| Compound | Space group | Case | Functional | Remark | Result |
|---|---|---|---|---|---|
| NbIrCo | P6$_{3}$/mmc | [11$\bar{2}$0] axis strained uniaxially by +1.2% | DFT-HSE06 | - | wavenumber of the lowest-lying optical phonon at the Brillouin zone centre (negative if imaginary) 114.4 cm^-1 |
| In4AlPN4 | Imm2 | - | HISS | doubtful: it includes the strain energy of another functional's geometry | E$_{mix}$ (ref. In$_{4}$AlP$_{5}$ and In$_{4}$AlN$_{5}$, both Imm2) 114.5 meV atom⁻¹ |
| ordered Ge$_{0.625}$Si$_{0.375}$ | Pm | - | DFT (LDA) | - | calculated E$_{g}$^dir 0.244 eV |
| ordered AlP$_{0.25}$As$_{0.5}$Sb$_{0.25}$ | I$\bar{4}$2m | - | GFN1-xTB (tight binding) | - | wavenumber of the lowest-lying optical phonon at the Brillouin zone centre (negative if imaginary) 43.57 cm^-1 |